Ag₈Au₃ (#12)
functional: r2SCAN meta-GGA
g(EF): 0.26 per eV per atom

Al₆Co₅Li (#65)
functional: r2SCAN meta-GGA
g(EF): 0.34 per eV per atom

Pd2Au6Sn (P42/mnm)
functional: r2SCAN meta-GGA
PDOS(EF) of palladium 4d orbitals per eV per atom of Pd: 0.30
PDOS(EF) of gold 5d orbitals per eV per atom of Au: 0.11
PDOS(EF) of tin 5s orbitals per eV per atom of Sn: 0.10
PDOS(EF) of tin 5p orbitals per eV per atom of Sn: 0.62

Cl₄PuSr (#15)
functional: HSE06 hybrid DFT
theoretical direct band gap: 1.48 eV

MnPd₂Sc (#123)
functional: r2SCAN meta-GGA
hyperbolic spectral bandwidth Δ(ħω): 0.00 eV
interband ε2 averaged over 800–2500 nm: 24

AgO (I41/a)
functional: r2SCAN meta-GGA
shear modulus G: 22.8 GPa
Young's modulus E: 62.5 GPa
Poisson's ratio: 0.37
mass per unit volume: 7.65 g/cm^3
inverse volume compressibility: 81.8 GPa
AU: 0.88
experiment: AgO (P21/c): density 7.44 g/cm³ (298 K)

Cl₆NaSnTb (#163)
functional: r2SCAN+rVV10
formation energy from the elements: -2.06 eV per atom

C19H12ClN3O (P-1)
functional: r2SCAN+rVV10
minimum C–H interatomic distance: 1.08 angstrom
minimum C–O interatomic distance: 1.22 angstrom
minimum C–N interatomic distance: 1.32 angstrom
dNN(C–C): 1.37 angstrom
minimum C–Cl interatomic distance: 1.74 angstrom